Computed values

Task: estimate the r2SCAN result for Au at the Σ11 (113)[1-10] symmetric tilt grain boundary in fcc Cu (one solute atom per 0.85 nm²) (remark: only its sign was checked against measurements).
Answer: Rice-Wang change in the work of separation per solute atom (negative if embrittling) (solute at its most stable site on either fracture surface) -0.38 eV and change in the work of separation per area (solute at its most stable site on either fracture surface) -0.07 J/m²